Computed values

silicon dangling bond (three carbon neighbors) with added bromine near the interface between SiO2 and the polar faces of 4H-SiC, 0.8 Å deep in 4H-SiC, interface 1, Si-face (0001) 4H-SiC/SiO2 | HISS (remark: one site in one model; the site was built around H, so may be tight; a lower structure may be missing; its depth differs with its charge; not checked against measurements) | passivation reaction energy (negative if exothermic) exchanging atoms with Br2 molecules (Fermi level at mid-gap of 4H-SiC) -0.59 eV | passivation reaction energy (negative if exothermic) from HBr, releasing 1/2 H2 (Fermi level at mid-gap of 4H-SiC) -0.03 eV
near-interface Ge2O≡Ge• center with added Br in GeO2/Ge(001), 0.8 Å from interface 1 on the Ge side | HSE06 (remark: one site in one model; the site was built around H, so may be tight; a lower structure may be missing; not checked against measurements) | passivation reaction energy (negative if exothermic) exchanging atoms with Br2 molecules (Fermi level at mid-gap of Ge) -0.62 eV | passivation reaction energy (negative if exothermic) from HBr, releasing 1/2 H2 (Fermi level at mid-gap of Ge) -0.08 eV